Computed values

DD-PBE0 on HSE06 geometries run on hafnium dioxide [Pca2_1], titanium-on-hafnium substitution, charge +1, spin 1/2, about C1 symmetry, nucleus: Hf with 7 O at 2.09 to 2.23 Å, 2.13 Å from the atom with the most spin (remark: hardly checked against measurements for such a metal; a lower, rearranged state exists; the electron may be partly the host's own; the isotropic part lacks core polarization) finished: isotropic component of the ¹⁷⁷Hf hyperfine tensor = -16.0 MHz, dipolar ¹⁷⁷Hf hyperfine coupling constant T (A∥ = a_iso + 2T) = -0.51 MHz